Simulation summary

NiTi7N8 [P21/m], double counting: fixed, bands: pbesol, kelvin: 600 by PBEsol+DMFT at 600 K with a fixed double counting, paramagnetic => calculated paramagnetic-phase band gap from dynamical mean-field theory 0.0 eV, DMFT quasiparticle mass enhancement m*/m<sub>b</sub> 2.21, DMFT electronic specific heat coefficient per formula unit 60.4 mJ/(mol K²), largest screened local moment along one axis from paramagnetic DMFT 0.63 μB, largest DMFT instantaneous on-site magnetic moment (z component) 1.45 μB
As<sub>2</sub>BaGaLiO<sub>5</sub>Sc<sub>2</sub>Sr<sub>2</sub> [#74] by a photovoltaic cell's simulation (drift-diffusion, with HSE06's gap and AMSET on r2SCAN's bands) => photovoltaic efficiency η in sunlight 6.3 %, solar cell fill factor in sunlight 81 %, short-circuit photocurrent normalised to incident solar power 61 mA/W, open-circuit voltage (V<sub>OC</sub>) in sunlight 1.27 V
LiGeSe [P-3m1] by r2SCAN+rVV10 => cell volume per atom 22.1 Å^3/atom
Fe<sub>3</sub>MnMo<sub>4</sub>Si<sub>4</sub> [#6] by r²SCAN => density 7.57 g/cm³, formation energy ΔE<sub>cp</sub> relative to the most competing phases 28 meV atom⁻¹, cohesion energy 5.19 eV per atom, DOS(E<sub>F</sub>) 0.58 per eV per atom
Bi<sub>2</sub>O<sub>7</sub>W [#8] by r2SCAN+rVV10 => calculated electronic band gap 0.20 eV
(H3O)Fe(AsF6)2F [Pnma] by r2SCAN+U+rVV10 => cell volume per atom 11.4 Å^3/atom
NiO<sub>5</sub>Si<sub>2</sub> [#60] by r2SCAN+U => formation energy -2.58 eV per atom
C<sub>2</sub>Mo<sub>7</sub> [#164] by r²SCAN => cell volume per atom 13.7 Å^3/atom
BMo [#141], (112) facet by r²SCAN => surface energy 2.72 J m⁻²
BaO<sub>7</sub>Te<sub>2</sub> [#74] by r²SCAN => formation energy -1.50 eV per atom
Lu2Co3Ru [P63/mmc], no spin by r²SCAN => cell volume per atom 14.7 Å^3/atom
B<sub>6</sub>Nb<sub>2</sub>O<sub>6</sub>Sc<sub>7</sub> [#164] by r²SCAN => density 5.06 g/cm³, formation energy ΔE<sub>cp</sub> relative to the most competing phases 85 meV atom⁻¹, cohesion energy 6.71 eV per atom, DOS(E<sub>F</sub>) 0.33 per eV per atom
CuH<sub>6</sub>RaRh [#149] by r²SCAN => total magnetic moment per atom 0.00 Bohr magnetons per atom
NbO<sub>6</sub>SrV [#19] by r²SCAN => total magnetic moment per atom 0.00 Bohr magnetons per atom
NNbZn [#156], no spin by r²SCAN => cell volume per atom 12.6 Å^3/atom
Fe<sub>3</sub>MnV<sub>4</sub> [#115] by r²SCAN => K<sub>0</sub> 149 GPa
BrF [#19] by r2SCAN+rVV10 => cell volume per atom 21.9 Å^3/atom
Mn<sub>3</sub>N<sub>3</sub>Ti [#123] by r²SCAN (remark: the magnetic order is undecided) => maximum on-site magnetic moment 3.44 μB, magnetic polarization J 0.00 T, abs((N_↑ − N_↓)/(N_↑ + N_↓)) at E<sub>F</sub> 0.00 %, energy change from FM to the most stable non-FM ordering -176 meV per magnetic atom
As<sub>2</sub>CaS<sub>6</sub>Si [#14] by r²SCAN => density 2.64 g/cm³, formation energy ΔE<sub>cp</sub> relative to the most competing phases 112 meV atom⁻¹, cohesion energy 3.73 eV per atom
MoAgAsS [Pmn21] by r2SCAN+rVV10 => formation energy -0.39 eV per atom
tetragonal Mo<sub>5</sub>Si<sub>3</sub> [#140], (101) facet by r²SCAN => E<sub>vac</sub> − E<sub>F</sub> 4.43 eV
Cl<sub>6</sub>PtW [#10] by r2SCAN+rVV10 => total magnetic moment per atom 0.00 Bohr magnetons per atom
C<sub>2</sub>FeSc [#194] by r²SCAN => shear elastic modulus 122 GPa, Young's modulus 300 GPa
Ge<sub>3</sub>ScZn<sub>2</sub> [#25] by r²SCAN => density 6.13 g/cm³, formation energy ΔE<sub>cp</sub> relative to the most competing phases 64 meV atom⁻¹, cohesion energy 3.35 eV per atom, DOS(E<sub>F</sub>) 0.31 per eV per atom